Simulation summary

At the HISS level, a (100)-oriented surface of Al₃AsSb₂ (space group I-4m2) (d_slab = 4.3 Å) shows a computed E_g of 2.3 eV.